According to HSE06 ΔSCF on r2SCAN geometries, a Ga atom (neighbours O at 1.84, 1.86, 1.88 and 1.88 Å; nearest metal In at 2.93 Å; 2.84 Å from the defect) at interstitial H (charge +1; as a hydroxyl; nearest metals Ga at 2.5 Å, Zn at 2.5 Å, Zn at 2.7 Å, Ga at 2.7 Å and Ga at 2.8 Å) in InGaZnO₄ (amorphous) (remark: not checked against measurements; a learned potential made the glass; includes a lasting rearrangement of the glass; without the cell's charged background, about 0.2 eV higher per unit of positive charge) has a core-level Ga 2p binding-energy shift (relative to its element's mean in the defect-free film) of 0.64 eV.